{"formula": "PbO", "sg": "Pnma", "case": "sheet, 4 layers", "xc": "vdW-DF", "valence band maximum below the vacuum level [eV]": 4.35}